Task: estimate the DFT-r2SCAN result for Y₂Au₃Al₄Si in P-4m2.
Answer: Y 4d orbital occupancy per atom 2.1, occupied Y 4d band center relative to the Fermi level -2.42 eV, Au 5d orbital occupancy per atom 9.5, occupied Au 5d band center relative to the Fermi level -5.87 eV, Al 3p orbital occupancy per atom 2.4 and occupied Al 3p band center relative to the Fermi level -3.70 eV

Task: estimate the r2SCAN+U result for AgZnNiF₆ in C2/c.
Answer: distance to the convex hull 32 meV/atom and ρ 5.08 g cm⁻³

Q: What does DFT-r2SCAN give for Ta2NbZn in P4/mmm?
A: The absorption cross section per particle volume (C_abs/V) for a small sphere immersed in water, 400 to 700 nm is 12 μm²/μm³ and the absorption cross section per particle volume (C_abs/V) for a small sphere immersed in water, 700 to 1350 nm is 3.9 μm²/μm³.

Task: estimate the r2SCAN+rVV10 shifted to the HSE06 gap result for KCdZnCl₅ in C2/c.
Answer: direct absorption edge (α = 1 μm⁻¹) 5.15 eV, calculated absorption edge offset above Eg 0.24 eV, direct absorption edge (α = 10 μm⁻¹) 5.68 eV, optical absorption coefficient for vertical transitions at a wavelength of 589 nm 0.00 per μm and limiting efficiency of a 0.5-micrometre-thick solar cell based on the direct absorption spectrum 0.0 %

Q: What does DFT-HSE06 give for K₂AcReN₄ in I-4?
A: The calculated minimum direct band gap is 2.85 eV, the calculated electronic band gap Eg with SOC included is 2.68 eV and the calculated direct band gap with SOC is 2.68 eV.

Q: What does DFT-r2SCAN give for Ni₃SnSb₅ in P2/m?
A: The Ni–Sb nearest-neighbor distance is 2.53 Å and the Ni–Sn nearest-neighbor distance is 2.57 Å.

Task: estimate the DFT-r2SCAN result for recoil-free γ-ray resonance absorption by tin-119 in Co₇Sn₈ in P2/m.
Answer: average Mössbauer isomer shift (IS) referenced to CaSnO₃ or SnO₂ 1.84 mm/s

Q: What does r2SCAN+U give for Li₂FePuO₆ in R3?
A: The effective mass of electrons is 2.70 m_0.

Q: What does DFT-r2SCAN give for Nb₃PN in Cmcm?
A: The ρλ figure of merit along the worst transport axis is 33.8 ×10⁻¹⁶ Ω m².

Task: estimate the DFT-r2SCAN result for Hf₂NiSn in P2₁/m.
Answer: electronic DOS at the Fermi energy 0.61 per eV per atom

Task: estimate the DFT-r2SCAN result for Ca₂Pd₃PtSb₄ in P-4m2.
Answer: formation energy per atom -0.75 eV atom⁻¹

Q: What does DFT-r2SCAN give for NbVMo₁₄ in Cmmm?
A: The Fermi-level DOS projected onto Nb 4d orbitals (per eV per Nb atom) is 0.30, the Fermi-level DOS projected onto V 3d orbitals (per eV per V atom) is 0.57 and the Fermi-level DOS projected onto Mo 4d orbitals (per eV per Mo atom) is 0.42.